Simulation summary

PBEsol+D3(BJ) predicts that hexagonal Ba₂Zn₂GeSn (P-6m2) (remark: doubtful: it includes the strain energy of another functional's geometry) has a formation energy of -0.5 eV per atom.
HSE06 predicts that TlHfS2Cl (P21/m) has a formation energy of -1.5 eV per atom.
HSE06 gives hexagonal Sc₄N₂SbTe (P-6m2) (remark: doubtful: it includes the strain energy of another functional's geometry) a formation energy of -1.4 eV per atom.
LDA gives rhombohedral Cd₃InAlS₆ (R3m) a formation energy of -0.7 eV per atom.